Computed values

crystal & symmetry & case & method & remark & result \\
\hline
hafnium niobium silver germanide HfNb₃Ag₄Ge₈ & I4mm, #107 & - & HSE06 & doubtful: it includes the strain energy of another functional's geometry & alloy formation enthalpy from the P4/nmm parent compounds HfAgGe₂ and NbAgGe₂ 0.490 meV per atom \\
1T-silicon ditelluride & P-3m1, #164 & Cu_Si, 1/9 substitution & LDA & - & electronic density of states near the Fermi level (within about 0.4 eV) 0.431 states/eV per atom \\
Ru-Pd-Ga compound RuPdGa₂ & P4/mmm, #123 & (110) surface plane, 10.8 Å thick film & r2SCAN & doubtful & electronic density of states near the Fermi level (within about 0.2 eV) 0.415 states/eV per atom \\
Ba₂CdZnO₂S₂ & P3m1, #156 & - & SevenNet-0+D3(BJ) (machine-learned potential) & - & cell volume per atom 22.9 Å³/atom \\
bismuth yttrium indium oxide Bi₂YInO₆ & Pc, #7 & - & r2SCAN-L & - & median of the optical transition energies 6.287 eV \\
vanadium aluminum carbide V₃AlC₂ & P6₃/mmc, #194 & - & PBEsol & - & electronic density of states near the Fermi level (within about 0.4 eV) 0.499 states/eV per atom \\
Co-Sn compound CoSn₄ & I4₁/acd, #142 & - & HSE06 & doubtful: it includes the strain energy of another functional's geometry & heat of formation 0.10 eV/atom \\
Mg-Ir-Cu compound Mg₃IrCu₂ & P-3m1, #164 & (10-10) surface plane, 11.4 Å thick film & WC & - & electronic density of states near the Fermi level (within about 0.2 eV) 0.367 states/eV per atom \\